[detailed balance with unit sticking on rev-vdW-DF2] CH3CCH adsorbate on Mo(321) (remark: this method missed its lab check on binding energies): log10 of the desorption rate constant in s⁻¹ at 200 °C = -21.9, log10 of the desorption rate constant in s⁻¹ at 300 °C = -15.0, log10 of the desorption rate constant in s⁻¹ at 400 °C = -10.2